Calculations on Bi3 Br1 O4 in P4/mmm with BEEF-vdW yield an E_f of -1.30 eV per atom.
With r2SCAN meta-GGA, we obtain for strontium scandate (SrSc2O4) in C2/m (remark: doubtful: it includes the strain energy of another functional's geometry) an E_f of -3.46 eV per atom.